Computed values

According to r2SCAN meta-GGA, Na2HgF4 (Cmmm) has an average volume per atom of 15.4 Å³/atom.
At the r2SCAN meta-GGA level, MgCN3H3 (P63/m) shows an average volume per atom of 7.9 Å³/atom.
At the r2SCAN meta-GGA level, Ba2BeAs2 (Ibam) shows an average volume per atom of 28.9 Å³/atom.
According to r²SCAN+rVV10, BaTb2NiO5 (Immm) has a bulk elastic modulus of 152 GPa.